K3PmHo2S6 (C2/m, #12) / r2SCAN+rVV10 / nearest neighbours (Ho–S): 2.75 Å / nearest neighbours (Pm–S): 2.82 Å / nearest neighbours (K–S): 3.13 Å
Mg5Au (Cmmm, #65) / r²SCAN / nearest neighbours (Mg–Au): 2.89 Å / nearest neighbours (Mg–Mg): 2.98 Å
Sb (Imm2, #44) / r2SCAN+rVV10 / nearest neighbours (Sb–Sb): 2.86 Å
SrVF5 (C2/c, #15) / r2SCAN+U / nearest neighbours (V–F): 1.89 Å / nearest neighbours (Sr–F): 2.38 Å
Ca3P2F (C2/c, #15) / r²SCAN / nearest neighbours (Ca–F): 2.24 Å / nearest neighbours (P–P): 2.31 Å / nearest neighbours (Ca–P): 2.82 Å
TlPbVO5 (C2/c, #15) / r²SCAN / nearest neighbours (V–O): 1.70 Å / nearest neighbours (Tl–O): 2.05 Å / nearest neighbours (Pb–O): 2.29 Å
V2RuN (R3m) / r²SCAN / nearest neighbours (V–N): 1.98 Å / nearest neighbours (V–Ru): 2.61 Å
Mn3Ni3As2P (P-62m, #189) / r²SCAN / nearest neighbours (Ni–P): 2.34 Å / nearest neighbours (Ni–As): 2.37 Å / nearest neighbours (Mn–P): 2.45 Å
Sc5HfAl4 (P4/mmm, #123) / r²SCAN / nearest neighbours (Sc–Al): 2.92 Å / nearest neighbours (Sc–Hf): 3.14 Å
RuMo2Se4 (P1, #1) / r²SCAN / nearest neighbours (Ru–Se): 2.46 Å / nearest neighbours (Mo–Se): 2.52 Å
AgPt2Se4 (Fd-3m, #227) / r²SCAN / nearest neighbours (Pt–Se): 2.54 Å / nearest neighbours (Ag–Se): 2.61 Å
IrAgIn4 (I4/mcm, #140) / r²SCAN / nearest neighbours (Ir–In): 2.82 Å / nearest neighbours (Ir–Ag): 2.85 Å